Task: estimate the ωB97M-V/SMD//B3LYP-D4 result for the fourth transition state in the aqueous cleavage of the Ti-O bond of Ti(OH)3-OSi(OH)3 (a cluster model of a silicate of Ti) by H3PO4 (3 further explicit waters, etchant at 1 mol/L, a path on which the metal first binds the new group; at this point: Ti-O breaks).
Answer: bond order (Wiberg) of the Ti–O linkage to the departing fragment 0.09, central Ti atomic charge (IAO) 1.50 e and intrinsic atomic orbital (IAO) charge of the departing oxygen -0.90 e

Q: What does ωB97M-V/SMD//B3LYP-D4 give for the first intermediate in the aqueous cleavage of the Ti-O bond of Ti(OSiH3)2(OH)-OSiH3 (a cluster model of a silicate of Ti) by HF (3 further explicit waters, etchant at 1 mol/L, a path on which the metal first binds the new group; at this point: with the bond whole and a new group other than water on the metal)?
A: The bond order (Wiberg) of the Ti–O linkage to the departing fragment is 0.83, the central Ti atomic charge (IAO) is 1.49 e, the intrinsic atomic orbital (IAO) charge of the departing oxygen is -0.90 e and the Wiberg index of the Ti–F bond just formed is 0.65.